First-principles data

μ-Mo6Fe7 was studied in DFT-r2SCAN, where its CIELAB a* − b* equals -2.9.
rhombohedral ScInSe2 (R-3m, #166) was studied in derived from perturbation theory for the dielectric response (r2SCAN), where its largest principal refractive index equals 3.50 and its ⟨Z*⟩(In) equals 2.71 e.
SrFeSbO6 (P312) was studied in DFT-r2SCAN, where its max. atomic moment equals 2.36 μB, its spontaneous magnetization equals 0.00 T and its E(lowest non-FM order) − E(FM) equals -8 meV per magnetic atom.
Within r2SCAN+rVV10, monoclinic CuSi2P3(010) (Cc, #9) is found to have a VBM depth below vacuum of 5.0 eV.
Within HSE06+D3, alpha-CdCrO4 is found to have an E_form of -1.4 eV per atom.
Within r2SCAN's bands fitted to HSE06's (with spin-orbit coupling), wurtzite InP is found to have a HSE06 band gap of the underlying bands, including spin–orbit coupling of 1.46 eV.
Within PBE0, trigonal Li2PbF6 (P-31m, #162) is found to have a calculated smallest direct gap of 6.42 eV, a crystal density of 5.40 g/cc and an energy above the lowest-energy combination of other phases of -39 meV/atom.
monoclinic Ba2Cu2ThSe5 (C2/m, #12) was studied in r2SCAN+rVV10, where its E_form equals -1.7 eV per atom.
Within HSE06+D3, rhombohedral HgCd4Te5 (R3m, #160) is found to have an E_form of -0.4 eV per atom.
Within r2SCAN+U with independent particles and HSE06's gap, Mn3Nb6O11 (P-3m1) (gap: HSE06, wavelength: 589, thickness: 500) is found to have a difference in optical absorption threshold between polarizations of 0.00 eV, an abs. coeff. (589 nm) of 3.27 per μm, a maximum theoretical power conversion efficiency (PCE) of a solar absorber layer 500 nm thick of 19.8 % and a high-frequency dielectric constant ε_∞ in the independent-particle approximation of 8.25.
Within r2SCAN's bands fitted to HSE06's (without spin-orbit coupling), hexagonal Ba3BiBO3 (P63/mmc, #194) (temperature: 900, bands: hse06, carriers: holes, doping: 19) is found to have an E_g (HSE06) of the input bands of 2.29 eV.
orthorhombic KAlSb4 (Pnma, #62) was studied in r2SCAN+rVV10, where its crystal density equals 4.66 g/cc, its energy above the lowest-energy combination of other phases equals -20 meV/atom and its E_coh per atom equals 2.95 eV per atom.